Crystal & Symmetry & System & Method & Remark & Result \\
\hline
orthorhombic germanium selenide & - & K substituting for Ge & DD-RSH-CAM & this charge state isn't settled & d$_{min}$(K–Se), q = -1 3.07 angstrom; off-center displacement of K (charge state -1) 0.55 angstrom \\
GeAsSe & #52 & K interstitial defect & r²SCAN+rVV10 & this charge state isn't settled & d$_{min}$(K–Se), q = +1 2.87 angstrom; d$_{min}$(K–Se), q = -1 2.91 angstrom \\